Simulation summary

formula & symmetry & case & functional & remark & top optical phonon [cm⁻¹] \\
\hline
tetragonal SnAu$_8$ & I4/mmm & in the unit cell of Pt$_8$Sn & DFT-r2SCAN & without LO-TO splitting & 181 \\